Mn5SeTe4 (I-4m2) (spins alternating (110) planes) was studied in HSE, where its net spin moment equals 0.00 μB per atom.
Within HSE06+D3, C2N4O4Te3 (C2/c, #15) (uniaxial strain ε = +3% along [100]) is found to have a lattice constant a of 14.77 Å, a b-axis lattice constant of 9.118 Å, a cell length c of 9.252 Å, a crystal density of 3.506 g/cm³, a mean nearest-neighbor separation of 1.506 Å and a shortest N nearest-neighbour distance of 1.226 Å.